DFT results

According to DFT (r2SCAN), strontium orthosilicate in Fddd (at 600 kelvin) has a phonon thermal conductivity of 2.4 W/(m·K), a κ_lat without phonon-isotope scattering of 2.4 W/(m·K), a lattice contribution to the thermal conductivity with 100 nm grains of 2.1 W/(m·K), a lattice thermal diffusivity of 0.96 mm²/s, a C_V of 2.50 MJ/(m³ K) and a C_v-weighted anharmonic phonon linewidth as % of frequency of 5.1.